Computed values

We ran rev-vdW-DF2 on atomic iodine bound to Ir(111) in the presence of 3.1 preadsorbed acac ligands per nm² (1.61 nm² cell, acac: acetylacetonate) (remark: the layer has a lower arrangement that the search missed; the search may have missed a lower arrangement of the layer) and found that its shortest I-Ir distance (adsorbate I, surface Ir) is 2.73 Å.